Simulation summary

The (101) surface plane of tetragonal Ag$_2$CuGeS$_4$ [I$\bar{4}$, no. 82] (terminated by half a plane of Ag over S) was studied in r²SCAN, where its electron work function equals 5.7 eV.

Within HSE, a complex of phosphorus incorporated on the silicon sublattice and sulfur incorporated on the carbon sublattice (P$_{\mathrm{Si}}$–S$_{\mathrm{C}}$) in 4H-silicon carbide [P6$_3$mc, no. 186] (remark: shallow levels aren't counted) is found to have a highest stable charge state q$_{max}$ of 3 e and a lowest charge at which the defect is stable of 1 e.

The (001) surface plane of α-sodamide (terminated by Na over 2 H, from the bulk band edges) was studied in r²SCAN, where its ionization potential (IP) equals 5.2 eV.

A complex of gallium incorporated on the silicon sublattice and nitrogen incorporated on the oxygen sublattice (Ga$_{\mathrm{Si}}$–N$_{\mathrm{O}}$) in low quartz (silicon dioxide) was studied in r²SCAN, where its (+1/0) level relative to the valence band maximum equals 0.83 eV, its (0/−1) level relative to the valence band maximum equals 2.08 eV and its (−1/−2) level relative to the valence band maximum equals 4.55 eV.

A complex of a zinc-on-gallium antisite defect and an indium monovacancy (Zn$_{\mathrm{Ga}}$–V$_{\mathrm{In}}$) in monoclinic IGZO [P2/m, no. 10] (an ordered alloy) was studied in PBE0 (remark: Zn_Ga–v_In(0) can rearrange into a lower defect; the host may rearrange around Zn_Ga–v_In(0); Zn_Ga–v_In can rearrange into a lower defect; the host may rearrange around v_In(0)), where its association energy (energy released on pairing) for Zn$_{\mathrm{Ga}}^{0}$ + V$_{\mathrm{In}}^{0}$ ⇌ (Zn$_{\mathrm{Ga}}$-V$_{\mathrm{In}}$)$^{0}$ equals 0.71 eV.

The (101) surface plane of orthorhombic BaLaCuS$_3$ [Pnma, no. 62] (terminated by Cu over S and S, from the bulk band edges) was studied in HSE, where its ionization potential (IP) equals 5.0 eV.

Within r²SCAN with HSE06 band edges, the tantalum self-interstitial (Ta$_{\mathrm{i}}$) in M-terbium tantalate (remark: further charges may be stable) is found to have a free-to-bound emission linewidth at room temperature (hole capture in charge state +3) of 0.58 eV.

Within HSE, the (110) surface plane of orthorhombic perovskite copper(II) selenite (terminated by O over Se, O, O and 2 Cu, from the bulk band edges) is found to have an ionization potential (IP) of 7.6 eV.

Within r²SCAN with HSE06 band edges, a tantalum-on-lithium antisite defect (Ta$_{\mathrm{Li}}$) in monoclinic LiTa$_3$O$_8$ [C2/c, no. 15] (in the growth that favours it most) (remark: further charges may be stable) is found to have an E$_{form}$ (E$_F$ at midgap) of -5.06 eV.

Within r²SCAN, a dilute Co impurity in cubic Ta$_3$Al$_2$C [P4$_1$32, no. 213] (remark: it replaces Al; with a chemical potential of -0.42 eV for the replaced atom) is found to have a solution enthalpy referenced to the pure solute element of -0.17 eV.

Fluorine incorporated on the oxygen sublattice (F$_{\mathrm{O}}$) in orthorhombic MgZn$_2$O$_3$ [Imm2, no. 44] (site 2b at 0 0.5 0.74) was studied in HSE, where its (+1/0) level relative to the valence band maximum equals 3.14 eV and its (+1/0) level's depth below the conduction band minimum equals 0.06 eV.

Within r²SCAN with HSE06 band edges, interstitial H in ZnGaAlO4 [Imma] (in the growth that favours it most) is found to have a charge-state +1 formation energy (E$_F$ at the VB maximum) of -1.27 eV, a charge-state 0 formation energy (E$_F$ at the VB maximum) of 3.50 eV and a charge-state -1 formation energy (E$_F$ at the VB maximum) of 7.32 eV.

Within r²SCAN+rVV10, NiAs-type scandium monotelluride is found to have a mean atomic volume of 25 A^3/atom.

Within r²SCAN+U, the (1$\bar{1}$2) surface plane of triclinic Sr$_6$MnIn(BO$_3$)$_6$ [P$\bar{1}$, no. 2] (terminated by O over O, 2 O, B and Sr) is found to have a shift of the outer O atoms toward the vacuum, relative to the slab midplane of -0.37 angstrom.

A complex of hafnium incorporated on the silicon sublattice and a silicon-on-nitrogen antisite defect (Hf$_{\mathrm{Si}}$–Si$_{\mathrm{N}}$) in β-silicon nitride was studied in PBE0 (remark: some electrons of Hf_Si–Si_N(-3) may be the host's own; some electrons of Hf_Si(-2) may be the host's own), where its association energy (energy released on pairing) for Hf$_{\mathrm{Si}}^{-2}$ + Si$_{\mathrm{N}}^{-1}$ ⇌ (Hf$_{\mathrm{Si}}$-Si$_{\mathrm{N}}$)$^{-3}$ equals -0.06 eV.

Within HSE, the (201) surface of TeSe2 [C2] (ending in half a plane of Te over Se, from the bulk band edges) is found to have an ionization potential (IP) of 5.3 eV.